Simulation summary

formula  theory  remark  thermodynamic threshold (T = 0 K) [eV]
gas-phase DEA reaction TeO₂Cl₂ + e⁻ → TeOCl₂⁻ + O  ωB97M-V//ωB97X-D3(BJ)  not checked against measurements; unsure, as CCSD(T) disagrees  -0.87